DFT results

Task: estimate the r2SCAN+rVV10 result for Li2Ca2BiSb (lithium calcium bismuth antimonide) in P-6m2.
Answer: VB1–VB2 splitting 0.38 eV

Task: estimate the r2SCAN result for the Ca-Pd-Sn compound CaPd6Sn6 in Immm.
Answer: ratio of absorption cross-section to particle volume for a small sphere suspended in water at wavelengths of 400 to 700 nm 16 μm²/μm³ and ratio of absorption cross-section to particle volume for a small sphere suspended in water at wavelengths of 700 to 1350 nm 4.9 μm²/μm³